Computed values

A C atom (bonded to 3 C, and to Ru of the surface) of intact adsorbed Pt(MeCp)Me3 on bare RuAl(110) (coverage 1.00 per nm²) was studied in RPBE ΔSCF on r²SCAN+rVV10 geometries (remark: its lab check passed, but had no case like this; partly dissociated, with a bond stretched by over 18%; at best metastable, as a reacted form is lower), where its core-level C 1s binding energy (from the Fermi level, calibrated to one measured line) equals 284.21 eV. tetragonal (P4mm) BaTiO3(001) sandwiched between short-circuited Pt(001) electrodes (25 cation planes thick, ending in TiO2, fcc Pt strained to fit the film, abrupt single-domain model, planes counted from the interface that the polarization points away from) was studied in r²SCAN+rVV10 (remark: not checked against measurements), where its density of states at the Fermi level in cation plane 25 equals 0.18 per eV per cation. Within ωB97M-V//ωB97X-D3(BJ), the gas-phase dissociation ZnH(tBu) → Zn(tBu) + H (remark: not checked against measurements) is found to have a bond dissociation energy at 0 K of 3.22 eV. Within HSE06, near-interfacial V_O in an amorphous Al2O3/InGa3Zn2O8 bilayer, both layers amorphous (layer: amorphous InGa3Zn2O8, distance from interface 2: 6.5 Å, bonded atoms: 1 Ga + 2 In + 1 Zn) (remark: one site in one model; one charge is only metastable; the glass itself may hold the carrier; a nearby site is lower; a lower state of another sort isn't counted; not converged with the cell's size; a lower structure may be missing; this method missed its lab check; includes rebonding) is found to have a vertical level above valence band of amorphous InGa3Zn2O8 (charge +1 to +2) of 0.92 eV, a relaxation energy after the vertical transition (charge +1 to +2) of 2.54 eV and a mass-weighted displacement ΔQ between the charge states (+2/+1) of 18.1 amu^½ Å. substitutional F at the Ti site 0.8 Å below the Si/Ti-terminated TiSi(210) surface (axes b < c < a, F relaxes off the site) was studied in RPBE on rescaled rev-vdW-DF2 geometries (remark: the same calculation in rev-vdW-DF2 missed its lab check on pure metals; metastable, as the impurity lies lower away from the site), where its substitution energy (F taken from gaseous HF minus ½ H2, Ti returned to solid Ti) equals 2.42 eV and its segregation energy (from the like site 5.1 Å deep, negative if this site is favored) equals -1.83 eV. The reaction Si2H6(g) → Si2H5* + H* (dissociative adsorption; Si2H5 goes to the Ge atom and H to the Sn atom) at the two atoms of one dimer (bare Ge and bare Sn) on otherwise H-terminated Ge(001)-(2×1) (in-plane supercell area 2.56 nm²) was studied in RPBE//r²SCAN+rVV10 (remark: not checked against measurements), where its adsorption energy before reaction (negative if bound) equals 0.23 eV and its reaction energy (from the separated reactants to the product) equals -0.49 eV. AlH(CH3)2Cl adsorbed on the Al/Ir-terminated IrAl(110) surface was studied in rev-vdW-DF2 (remark: a bond is so stretched that an adsorbate may be little more than its pieces), where its net Bader charge on the adsorbate equals 0.15 e, its work function change on adsorption (one adsorbate per 1.02 nm²) equals -0.21 eV and its highest harmonic wavenumber of the adsorbate equals 3012 cm-1. Within transition-state theory on ωB97M-V//r²SCAN+rVV10, FC6H4NH2 adsorbed on amorphous Si3N4, surface groups: 4.3 NH2/nm² + 4.3 NH/nm² (in-plane cell area 1.16 nm²) (remark: not checked against measurements; one patch of a glass that a learned potential made; the reference surface relaxed to a lower form; the slab has a lower form) is found to have a Arrhenius activation energy of molecular desorption (250 °C) of 0.80 eV, a log10 of the rate constant of molecular desorption in s⁻¹ (150 °C) of 8.0, a log10 of the rate constant of molecular desorption in s⁻¹ (250 °C) of 9.9, a log10 of the rate constant of molecular desorption in s⁻¹ (350 °C) of 11.1 and a log10 of the rate constant of molecular desorption in s⁻¹ (450 °C) of 11.9. polar Pca2₁ ZrO2 containing Dy on 6.25% of cation sites together with compensating O-site vacancies on 1.56% of O sites (fully relaxed, one Zr30Dy2O63 special quasirandom structure (SQS), single-domain, x_1 along the long axis and x_3 along P, with P referenced to fluorite) was studied in HSE06 (remark: not checked against measurements), where its piezoelectric constant e33 equals -1.24 C/m², its piezoelectric constant e31 equals -1.62 C/m², its piezoelectric constant e32 equals -1.67 C/m², its piezoelectric constant e15 equals -0.26 C/m² and its piezoelectric constant e24 equals 0.62 C/m². NbBe3 (No. 166) (r2SCAN lattice parameters and atomic positions) was studied in LAK, where its ballistic conductance per area (across the (0001) plane) equals 0.334 ×10¹⁵ S/m², its ballistic conductance per area (across the (10-10) plane) equals 0.410 ×10¹⁵ S/m², its ballistic conductance per area (across the (11-20) plane) equals 0.405 ×10¹⁵ S/m² and its ballistic conductance per area (across the (10-11) plane) equals 0.407 ×10¹⁵ S/m². Within r²SCAN+rVV10, wurtzite MgO (space group P63/mmc, zero stress) (remark: not checked against measurements; the wurtzite cell's phonons weren't tested) is found to have a mean bond length of Mg of 2.032 Å and an effective coordination number of Mg of 4.9. Within PBEsol ΔSCF on r²SCAN+rVV10 geometries, a surface Ga atom (bonded to 2 As, and to 2 O of the adsorbate; 0.6 Å below the adsorbate-free surface's top heavy atom) beside reacted O3 (split into O2 (on As and Ga) and O (on Ga)) on bare GaAs (110) substrate (adsorbate coverage of 0.74 per nm²) (remark: its lab check passed, but had no case like this; other products may be lower) is found to have a core-level Ga 2p3/2 binding-energy shift (relative to the substrate's own line) of 0.49 eV. the Si–N bond-breaking reaction between OH⁻ and a cluster mimicking silicon nitride (Si(NH2)3-NHSiH3) under aqueous conditions (3 additional explicit water molecules, 1 M etchant, associative mechanism) was studied in r²SCAN-D4/SMD//B3LYP-D4 (remark: this method missed its lab check), where its Gibbs energy of the reactant complex relative to the separated reactants (25 °C) equals 21.7 kJ/mol, its Gibbs energy of the first transition state relative to the separated reactants (Si-O forms, 25 °C) equals 60.3 kJ/mol, its Gibbs energy of the first intermediate relative to the separated reactants (adduct, 25 °C) equals 34.0 kJ/mol, its Gibbs energy of the second transition state relative to the separated reactants (H transfer, 25 °C) equals 53.1 kJ/mol, its Gibbs energy of the second intermediate relative to the separated reactants (adduct, 25 °C) equals 57.2 kJ/mol and its Gibbs energy of the product complex relative to the separated reactants (25 °C) equals -19.5 kJ/mol. gaseous Ru(C6H6)(C4H6)⁻ (doublet, anion of: (benzene)(butadiene)ruthenium) was studied in ωB97X-D3(BJ) (remark: the ion is at best metastable), where its zero-point energy equals 5.092 eV. Within r²SCAN+rVV10, an antipolar Pbca Hf0.5Zr0.5O2 (010) slab in vacuum (6 cation layers) (indices defined for lattice constants 10.0, 5.2, 5.1 Å, hafnium and zirconium occupying alternate planes, nothing adsorbed) (remark: not checked against measurements) is found to have an effective coordination number in cation layer 1 (counted from the face with the higher vacuum level) of 5.1, an effective coordination number in cation layer 2 (counted from the face with the higher vacuum level) of 6.7, an effective coordination number in cation layer 3 (counted from the face with the higher vacuum level) of 6.9, an effective coordination number in cation layer 4 (counted from the face with the higher vacuum level) of 6.8, an effective coordination number in cation layer 5 (counted from the face with the higher vacuum level) of 6.8 and an effective coordination number in cation layer 6 (counted from the face with the higher vacuum level) of 5.0. Within RPBE//rev-vdW-DF2, *Al(CH3)2Cl decomposition to *Al(CH3)Cl + *CH3 over the Al-terminated (001) facet of θ-phase CuAl2 with acetylacetonate (acac) preadsorbed at 2.2 nm⁻² (1.83 nm² cell, acac: acetylacetonate) (remark: the surface itself rearranges; the layer has a lower arrangement that the search missed; the reactant is unbound in this method, so this means little) is found to have an activation barrier from the adsorbed reactant of 1.17 eV. Within rev-vdW-DF2, bromine transfer from adsorbed SiBrCH3 to the Si-terminated (10-11) surface of hexagonal MoSi2 to form adsorbed SiCH3 (remark: not checked against measurements; the surface itself rearranges) is found to have a reaction energy (each species adsorbed separately) of -0.55 eV. Within B2GP-PLYP-D3(BJ)//ωB97X-D3(BJ), the electron-induced breakup of a free AsH(SiH3) molecule into structurally rearranged As(SiH3)⁺, a neutral hydrogen atom and 2 outgoing electrons (remark: not checked against measurements) is found to have a thermochemical threshold energy at 0 K of 11.11 eV. the gas-phase dissociative ionization e⁻ + Zr(tBu)Cl3 → ZrCl3 + tBu⁺ + 2 e⁻ was studied in ωB97M-V//ωB97X-D3(BJ) (remark: not checked against measurements), where its thermochemical threshold energy at 0 K equals 9.22 eV. Within rev-vdW-DF2//r²SCAN+rVV10, tetrakis(dimethylamido)hafnium adsorbed on a full inhibitor layer of trimethoxy(propyl)silane (bound by Si(nPr)(OMe)3 + H* → SiC5H13O2* + CH4O; 2.5 per nm²), less one molecule per cell, on a-HfO2 with a surface OH coverage of 6.7 per nm² (in-plane cell area 1.19 nm²) (remark: not checked against measurements; one patch of a glass that a learned potential made) is found to have a molecular adsorption energy (negative if bound) of -0.79 eV. Within GGA-PBEsol, t-phase Hf0.5Zr0.5O2 (P42/nmc) with 6.25% Gd (cation-site basis) and 1.56% compensating O vacancies (O-site basis) (lattice-matched to the polar phase's (111) plane under 0% biaxial strain, own minimum-energy orientation, cation disorder from a single Hf15Zr15Gd2O63 SQS) (remark: the same calculation in r2SCAN+rVV10 missed its lab check; the tetragonal cell is distorted, and is tetragonal only on average) is found to have a mean static permittivity (at fixed strain) of 37.0, a static permittivity normal to the film (at fixed strain, with its fourfold axis at about 55° to the film's normal) of 39.3, a lowest principal static permittivity (at fixed strain) of 24.9, a middle principal static permittivity (at fixed strain) of 38.0 and a highest principal static permittivity (at fixed strain) of 48.3. Within r²SCAN ΔSCF on r²SCAN+rVV10 geometries, a Si atom (bonded to N and 3 C) of intact adsorbed trimethyl(pyrrolidino)silane on clean Ru(0001) (adsorbate coverage of 0.99 per nm²) (remark: its lab check passed, but had no case like this; the hole is probably overscreened in this small cell) is found to have a core-level Si 2p3/2 binding energy (from the Fermi level, calibrated to one measured line) of 101.11 eV. A Zn atom (bonded to 4 O; 3.55 Å from the defect) at an O vacancy holding one H (charge +1; as H on metal; the missing O was bonded to 3 In and 1 Zn; nearest metals In at 1.8 Å, In at 2.5 Å, In at 2.8 Å, In at 2.9 Å and Zn at 3.0 Å) in reduced-density amorphous InGaZnO4 (ρ = 5.53 g cm⁻³) was studied in LAK on r²SCAN geometries (remark: such values missed their lab check; a learned potential made the glass), where its quadrupole coupling C_Q of ⁶⁷Zn equals -21.7 MHz. The complex formed by an Al-for-Si substitution and interstitial H in 4H-SiC (ground-state configuration in each charge state) was studied in r²SCAN (remark: not checked against measurements), where its relaxation volume (charge 0) equals 6.6 Å³, its slope of the formation energy with tensile biaxial strain in the (001) plane (charge 0) equals -162 meV/%, its slope of the formation energy with tensile strain under uniaxial stress along [100] (charge 0, minimum over orientations) equals -72 meV/% and its slope of the formation energy with tensile strain under uniaxial stress along [100] (charge 0, maximum over orientations) equals -61 meV/%.